Computed values

At the r2SCAN meta-GGA level, the H interstitial near the SiO2/4H-SiC(11-20) interface (on the a-SiO2 side, 2.2 Å from interface 1, bonds to O: 1 at charge +1, 1 at charge -1) (remark: one site in one model; includes a wider rearrangement of the stack; the defect moves or rebonds away from this site; the H stays a proton, with its electrons on the stack's own atoms; its depth differs with its charge; the same calculation in HSE06 missed its lab check) shows a transition level above valence band of 4H-SiC (+1/-1) of 2.45 eV.